{"formula": "Ag diffusion along the Cu(111)/Al-terminated α-Al2O3(0001) coincidence interface", "case": "domain-matched at 13:4 surface unit cells, 13.9° twist, Al2O3 carrying strains of -4.2% and -4.2%", "xc": "RPBE", "remark": "the same calculation in r2SCAN missed its lab check; an idealized interface; metastable, as the host can rebuild around the defect; the cell's two interfaces act on each other across the thin layer", "E_m of the Ag interstitial/interstitialcy along [-101] [eV]": 0.85, "E_m of the Ag interstitial/interstitialcy along [1-21] [eV]": 0.85}